Computed values

Calculations on B on the C site (site 3 of 3) in 6H-silicon carbide in P6_3mc (1 in 24) with MACE-MPA-0 (machine-learned potential) yield a substitutional energy of 1.69 eV.

Calculations on Pb on the Li site in half-Heusler lithium zinc phosphide (1 in 16) with PET-OMat-S+D3(BJ) (machine-learned potential) yield a substitutional energy of 4.35 eV.

With DFT-PBEsol, we obtain for N on the O site (site 1 of 2) in ordered Sn0.5Si0.5O2 in C222_1 (1 in 16) (remark: doubtful: it includes the strain energy of another functional's geometry) a substitutional energy of 4.92 eV.

With PBE+D3(BJ), we obtain for Sb on the Sn site in ordered Sn0.5Ge0.5S2 in P3m1 (1 in 4) a substitutional energy of 0.93 eV.

Calculations on Cl on the Se site in ordered HfSe0.5Te1.5 in P3m1 (1 in 4) with TPSS (remark: doubtful: it includes the strain energy of another functional's geometry) yield a substitutional energy of -0.32 eV.

With SevenNet-l3i5 (machine-learned potential), we obtain for O on the N site (site 2 of 2) in NbTa5N3 in Cm (1 in 9) a substitutional energy of -0.02 eV.

With DFT (LDA), we obtain for Cl substituting for Br in Cs2SnBr2I4 in I4/mmm (1 in 8) a substitutional energy of -0.13 eV.

Calculations on Sn substituting for Al in D019 YAl3 in P63/mmc (1 in 18) with MACE-MPA-0 (machine-learned potential) yield a substitutional energy of 0.33 eV.